{"formula": "OH-terminated amorphous HfO2 (6.7 OH nm⁻²)", "case": "reaction Hf(NMe2)4 → HfC8H24N4(H)* (in which the surface's O-H bond parts, with what it took from the surface in brackets; Hf(NMe2)4 = tetrakis(dimethylamido)hafnium) at a full inhibitor layer of butanethiol (bound by BuSH + OH* → C4H9S* + H2O; 3.3 per nm²), less one molecule per cell,, 1.19 nm² periodic slab model", "xc": "optB88-vdW//r²SCAN+rVV10", "remark": "not checked against measurements; one patch of a glass that a learned potential made", "reaction energy (from the separated reactants to the adsorbed products) [eV]": -2.20}
{"formula": "(0001)-oriented α-Al2O3 with its surface hydroxylated to 15.3 bridging OH per nm²", "case": "O atom (in CH4AlO; bonded to H and Al; accepting an H bond from O) of the adsorbed product of the step O-AlMe2* + H2O → O-AlMe(OH)* + CH4 (earlier: AlMe3 monomer binds at O-H and loses Me as CH4), areal coverage of 0.73 per square nanometer", "xc": "PBEsol ΔSCF on r²SCAN+rVV10 geometries", "remark": "not checked against measurements; the product may have lower forms", "core-level O 1s binding-energy shift (relative to O bonded to 2 H in gaseous H2O) [eV]": -4.60}
{"formula": "α-quartz SiO2", "sg": "P3221", "case": "interstitial Cu, in its lowest form at each charge", "xc": "DFT-HSE06", "remark": "the supercell may bias an open shell's anisotropy; not checked against measurements", "transition level above the valence band top at a hydrostatic volume change of -1.5% (+2/+1) [eV]": 1.385, "transition level above the valence band top at a hydrostatic volume change of +1.5% (+2/+1) [eV]": 1.318, "transition level above the valence band top at -2% biaxial strain in the (001) plane (+2/+1) [eV]": 1.405, "transition level above the valence band top at +2% biaxial strain in the (001) plane (+2/+1) [eV]": 1.278, "transition level above the valence band top at -1% strain under uniaxial stress along [100] in the most favourable orientation (+2/+1) [eV]": 1.380, "transition level above the valence band top at +1% strain under uniaxial stress along [100] in the most favourable orientation (+2/+1) [eV]": 1.338}
{"formula": "bare TiN(100) surface", "case": "reaction Mo(cht)(CO)3 → C10H7MoO3* + H* (by C-H scission, on the surface's metal atoms; Mo(cht)(CO)3 = tricarbonyl(cycloheptatriene)molybdenum) at a full inhibitor layer of acetic acid (bound by AcOH → C2H3O2* + ½ H2; 5.6 per nm²), 1.78 nm² periodic slab model", "xc": "rev-vdW-DF2//r²SCAN+rVV10", "remark": "not checked against measurements; from a constrained structure, not a true saddle", "transition-state energy (relative to the separated reactants) [eV]": 3.63, "activation barrier (from the adsorbed state) [eV]": 4.12, "shift of the transition-state energy by the inhibitor (inhibited less uninhibited surface, each at its best site) [eV]": 3.79}
{"formula": "MoBr2 adsorbed on Si-terminated Mo3Si(110)", "xc": "rev-vdW-DF2", "remark": "this method missed its lab check", "formation energy (against Mo(s), HBr(g) and H2(g)) [eV]": -2.47}
{"formula": "the reaction SiBr4* → SiBr3* + Br* on Si-terminated tetragonal WSi2(112)", "xc": "r²SCAN+rVV10//rev-vdW-DF2", "remark": "the same calculation in rev-vdW-DF2 missed its lab check", "activation barrier from the adsorbed reactant [eV]": 0.46, "energy of the transition state relative to the gas-phase reactant [eV]": -0.08}
{"formula": "Cd(C5H7O2)(H2O)5⁺ (aq)", "case": "pentagonal bipyramidal, singlet, ligand bound by 2 carbonyl O; ligand, in any protonation state: acetylacetonate", "xc": "ωB97M-V/SMD//B3LYP-D4 with no outer waters", "Wiberg bond order from Cd to the ligand's carbonyl O": 0.11, "lowest Wiberg bond order from Cd to water": 0.07, "highest Wiberg bond order from Cd to water": 0.10}
{"formula": "reaction Al(Me-amd)(CH3)* → Al(Me-amd)* + CH3* on Co(0001)", "case": "Me-amd: N,N'-dimethylacetamidinate", "xc": "rev-vdW-DF2", "Al-C distance in the transition state (breaking bond) [Å]": 2.53, "magnitude of the transition state's imaginary frequency (rigid slab) [cm-1]": 127, "net Bader charge on the adsorbate in the transition state [e]": 0.06, "zero-point correction to the forward barrier [eV]": -0.08}
{"formula": "amorphous In-Ga-Zn oxide (In:Ga:Zn = 1:1:4)", "case": "Ga atom (bonded to 4 O; 3.75 Å from the defect) at an O vacancy (charge 0; the missing O was bonded to 1 In, 1 Ga and 1 Zn; nearest metals In at 1.9 Å, Zn at 2.0 Å, Ga at 2.0 Å, Zn at 3.2 Å and Zn at 3.3 Å)", "xc": "DFT-r2SCAN", "remark": "not checked against measurements; a learned potential made the glass; it may ionize in a larger cell; with the core hole its sign may differ", "initial-state Ga 1s binding-energy shift (relative to its element's mean in the defect-free film) [eV]": 0.10, "initial-state Ga 1s binding-energy shift (relative to the same atom without the defect) [eV]": 0.03}
{"formula": "cubic Ge6Lu4Ru7", "sg": "No. 229", "case": "relaxed using the r2SCAN functional", "xc": "DFT-HSE06", "mean Fermi velocity [×10⁵ m/s]": 3.52}
{"formula": "cubic copper", "sg": "No. 225", "case": "Ru-O pair (Ru on Cu's site and interstitial O), supercell of 108 sites, pair distance 4.08 Å, 1 shared host neighbour, O with 6 neighbouring Cu", "xc": "RPBE on rescaled r²SCAN geometries", "remark": "not checked against measurements", "binding energy (positive if they attract) [eV]": 0.016}
{"formula": "thermal Ir ALD on Ir(111) using Ir(EtCp)(CO)2 followed by HI and then H2", "case": "doses: 10 Pa for 2 s then 100 Pa for 10 s then 100 Pa for 10 s, with 5 s purges", "xc": "a mean-field microkinetic model on rev-vdW-DF2 (worse than guessing on published processes)", "remark": "this model missed its lab check; the precursor already loosens a ligand as it lands; the model has no sink for the precursor's carbon, so any that stays limits growth; no growth of Ir, with solid C favoured; that may be false, as this functional puts deposition too far uphill; not yet steady", "net Ir growth per cycle (100 °C) [atoms/nm²]": 0.13}
{"formula": "the gas-phase reaction Ti(NMe2)2(OH)2 → Ti(NMe2)2(OH) + OH", "xc": "a collision-limit estimate on CCSD(T)//PBE0-D3(BJ)", "remark": "not checked against measurements", "log10 of an upper bound on the high-pressure rate constant in s⁻¹ (200 °C)": -34.3, "log10 of an upper bound on the high-pressure rate constant in s⁻¹ (300 °C)": -25.1, "log10 of an upper bound on the high-pressure rate constant in s⁻¹ (400 °C)": -18.7}
{"formula": "single Mo adatom at a close-packed Mo(110) step with Si occupying half of the edge sites in alternation", "xc": "transition-state theory on RPBE with r²SCAN+rVV10's prefactor", "remark": "the same calculation in r2SCAN+rVV10 missed its lab check on barriers; the adatom is metastable, as it's lower once it enters or rearranges the surface; the added element's arrangement is assumed", "rate per path of hopping on the terrace (25 °C) [s⁻¹]": 270, "rate per path of hopping on the terrace (100 °C) [s⁻¹]": 26000, "rate per path of hopping on the terrace (250 °C) [s⁻¹]": 4.7e+06, "rate per path of hopping on the terrace (400 °C) [s⁻¹]": 8.3e+07}
{"formula": "F/Si(111) (1 ML, one F on each top Si)", "case": "surface Si atom (bonded to F and 3 Si; 1.6 Å below the surface's top heavy atom; one of 9 alike)", "xc": "HSE06 ΔSCF on r²SCAN+rVV10 geometries", "remark": "an idealized termination", "core-level Si 2p3/2 binding energy (from the vacuum level, calibrated to one measured line) [eV]": 107.12, "core-level Si 2p3/2 binding-energy shift (relative to the substrate's own line) [eV]": 0.94}
{"formula": "clean a-InGaZnO4 slab", "case": "surface Zn atom (bonded to 5 O; 3.0 Å below the adsorbate-free surface's top heavy atom) beside reacted AlEt3 (split into C4H10Al (on O) and C2H5 (on Ga)), areal coverage of 0.86 per square nanometer", "xc": "r²SCAN on r²SCAN+rVV10 geometries", "remark": "one small patch, and a learned potential made the glass; other products may be lower", "Bader charge of Zn (ground state) [e]": 1.33, "Bader charge of Zn (with the core hole, counting its charge) [e]": 1.91}